DFT results

CdAlSiN3 (P21) by r2SCAN+rVV10 => E_f -1.1 eV atom⁻¹